Calculations on a substitutional Li impurity at the Ga site (12-fold site) in tetragonal Ga$_{5}$IrZr in No. 123 (1 in 20) with r²SCAN+SOC yield a near-Fermi-level density of states (DOS, window half-width ≈ 0.4 eV) of 0.329 states/eV per atom. With SG4, we obtain for the (10$\bar{1}$1) surface of rhombohedral Sn$_{4}$Rh$_{3}$ in No. 166 (10.5 Å film) a work function Φ of 4.15 eV. With HSE06+D3(BJ), we obtain for a two-dimensional structure of monoclinic Mo$_{2}$WSe$_{4}$Te$_{2}$ in No. 8 (2 layers) (remark: doubtful) an E$_{vac}$ − E$_{VBM}$ of 5.77 eV. Calculations on the (11$\bar{2}$0) surface of rhombohedral Hg$_{2}$Cd$_{3}$S$_{2}$Te$_{3}$ in No. 160 (6.6 Å film) with DFT-r2SCAN yield an E$_{vac}$ − E$_{VBM}$ of 5.51 eV.